DFT results

copper aluminum chromium sulfide CuAlCr$_{4}$S$_{8}$ (F$\bar{4}$3m, #216)
functional: DFT-r2SCAN
mean atoms-in-molecules (AIM) charge on Cu: 0.59 e
mean atoms-in-molecules (AIM) charge on Al: 2.34 e
mean atoms-in-molecules (AIM) charge on Cr: 1.41 e
mean atoms-in-molecules (AIM) charge on S: -1.07 e

europium niobium oxide Eu$_{5}$Nb$_{4}$O$_{15}$ (P$\bar{3}$m1, #164)
functional: DFT-r2SCAN
mean atoms-in-molecules (AIM) charge on Eu: 1.71 e
mean atoms-in-molecules (AIM) charge on Nb: 2.77 e
mean atoms-in-molecules (AIM) charge on O: -1.31 e